Computed values

With r²SCAN, we obtain for Cu₃NiAl₈ (Pm3̄m) (in the NiPt₃Al₈ lattice) (remark: doubtful) a DOS near E_F (about ±0.4 eV) of 0.288 states/eV per atom.

Calculations on Ga₃N₂As (P3m1) with GGA-PBEsol yield a DOS near E_F (about ±0.4 eV) of 0.144 states/eV per atom.

With HSE, we obtain for TaNbRu2 (Imma) a DOS near E_F (about ±0.4 eV) of 0.653 states/eV per atom, a highest Γ-point phonon frequency of the simulation cell of 240.6 cm⁻¹ and an E_mix (ref. TaRu and NbRu, both Cmmm) of 0.612 meV/atom.

With LDA (VWN), we obtain for Ta₄Nb₂Mo₃W₃ (I4/mmm) a DOS near E_F (about ±0.4 eV) of 0.736 states/eV per atom.

Calculations on ordered BaMg₀.₂₅Zn₀.₇₅Ge (I4̄2m) with optB88-vdW yield a DOS near E_F (about ±0.4 eV) of 0.171 states/eV per atom.

Calculations on Hf₄RhAg (P4/mmm) with r²SCAN yield a DOS near E_F (about ±0.4 eV) of 0.554 states/eV per atom and a highest Γ-point phonon frequency of the simulation cell of 177.2 cm⁻¹.

Calculations on Pt₃Au₆ZnHg₂ (Cmm2) with rev-vdW-DF2 yield a DOS near E_F (about ±0.4 eV) of 0.323 states/eV per atom.

Calculations on Rh4As4Te3S (Cm) with vdW-DF-cx yield a DOS near E_F (about ±0.4 eV) of 0.175 states/eV per atom.

Calculations on ordered SrAg₂GaSn₀.₅Si₀.₅ (C2) with HSE yield a DOS near E_F (about ±0.4 eV) of 0.339 states/eV per atom.

With optB88-vdW, we obtain for Ca₂Cu₂AsBi (Amm2) a DOS near E_F (about ±0.4 eV) of 0.167 states/eV per atom.

Calculations on MgPt₃Se₈ (R3̄m) with r2SCAN+D3(BJ)-ATM yield a DOS near E_F (about ±0.4 eV) of 0.442 states/eV per atom.

Calculations on Y₆InBiO₂ (Fm3̄m) with LDA yield a DOS near E_F (about ±0.4 eV) of 0.777 states/eV per atom and an E_mix (ref. Y₃InO and Y₃BiO, both Pm3̄m) of 4.956 meV/atom.

With v2-sregTM, we obtain for ordered In₂.₅Ga₀.₅S₄ (I4̄) a DOS near E_F (about ±0.4 eV) of 0.258 states/eV per atom.

Experimentally, FeCo (ordered CsCl type, Pm-3m) has an ordered moment of 3.05 μB (for Fe, approximate). With GGA-PBEsol, we obtain for L10 FeCo (P4/mmm) a DOS near E_F (about ±0.4 eV) of 0.896 states/eV per atom, a spin polarization near the Fermi level of -65.77 %, a highest Γ-point phonon frequency of the simulation cell of 314.2 cm⁻¹ and a maximum local spin moment of 2.696 Bohr magnetons.

With vdW-DF-C09, we obtain for ScPd₂Zn₃ (P4mm) a DOS near E_F (about ±0.4 eV) of 0.445 states/eV per atom.

Calculations on Lu₈Si₅C (I4̄) (in the Sc₈Si₅C lattice) with MS-PBEl yield a DOS near E_F (about ±0.4 eV) of 0.331 states/eV per atom.

With rSCAN, we obtain for NbTeS (P2/m) a DOS near E_F (about ±0.4 eV) of 0.514 states/eV per atom.

Calculations on In₂Al₄N₃As₃ (P3m1) with N12 yield a DOS near E_F (about ±0.4 eV) of 0.071 states/eV per atom.

With MS1, we obtain for BaSr2ZrAl2O9 (P-3m1) (+1% biaxial strain in the (0001) plane, other dimensions held) a DOS near E_F (about ±0.4 eV) of 0.602 states/eV per atom.

Calculations on NiB (P21/m) with r2SCAN+rVV10 yield a DOS near E_F (about ±0.4 eV) of 0.287 states/eV per atom.

Calculations on ordered BaMg₀.₅Cd₀.₅Pt₂In (C222) with GGA-PBEsol yield a DOS near E_F (about ±0.4 eV) of 0.476 states/eV per atom, a shear modulus (VRH average) of 22.38 GPa, a Young's modulus (Voigt–Reuss–Hill average) of 61.55 GPa, a highest Γ-point phonon frequency of the simulation cell of 250.7 cm⁻¹, an E_mix (ref. BaMgPt₂In and BaCdPt₂In, both I4̄m2) of -1.839 meV/atom and a Poisson's ratio (Voigt–Reuss–Hill average) of 0.375.

With GGA-PBEsol, we obtain for Hf₃AgAu₂Zn₆ (Immm) a DOS near E_F (about ±0.4 eV) of 0.423 states/eV per atom, a shear modulus (VRH average) of 37.35 GPa, a Young's modulus (Voigt–Reuss–Hill average) of 102.5 GPa, a highest Γ-point phonon frequency of the simulation cell of 210.5 cm⁻¹, an E_mix (ref. HfAgZn₂ and HfAuZn₂, both Fm3̄m) of -2.269 meV/atom and a Poisson's ratio (Voigt–Reuss–Hill average) of 0.371.

Calculations on La₂RuAg (P2₁/m) with AM05 yield a DOS near E_F (about ±0.4 eV) of 0.612 states/eV per atom.

Calculations on Be₂SnPbSb₄ (I4̄) with r²SCAN yield a DOS near E_F (about ±0.4 eV) of 0.094 states/eV per atom, a highest Γ-point phonon frequency of the simulation cell of 480.0 cm⁻¹ and an E_mix (ref. BeSnSb₂ and BePbSb₂, both I4̄2d) of 1.145 meV/atom.